First-principles data

crystal & symmetry & functional & remark & relative total energy (Fd-3m phase taken as zero) [meV/atom] \\
\hline
inverse spinel Mg2TiO4 & Imma & DFT-PBEsol & - & 22.85 \\
InCu₂ & I4/mmm & SOGGA11 & doubtful & 49.27 \\
Al₂MgO₄ & Imma & PET-OMAD-S (machine-learned potential) & - & 48.67 \\
Mg₂GeO₄ & Fddd & DFT-HSE06 & doubtful: it includes the strain energy of another functional's geometry & 123.9 \\